compound; system; theory; remark; 200 °C forward rate constant, log10(k/s⁻¹); 300 °C forward rate constant, log10(k/s⁻¹); 400 °C forward rate constant, log10(k/s⁻¹)
N2O* → NO* + N* on Ir(111) precovered with 7.8 CO/nm²; periodic surface cell of 1.03 square nanometres; harmonic transition-state theory on r2SCAN+rVV10//rev-vdW-DF2; "the same calculation in rev-vdW-DF2 missed its lab check on clean surfaces' barriers; the layer rearranges into a higher form than its reference, and a lower one may exist; the barrier may be too high, as the path starts above the reactants' lowest state"; 6.2; 7.5; 8.3